Computed values

At the vdW-DF2 level, TaI5 on the bare copper (111) surface (molecular adsorption, coverage 1.14 nm⁻²) shows a shortest bond from adsorbate Ta to surface Cu of 2.85 Å.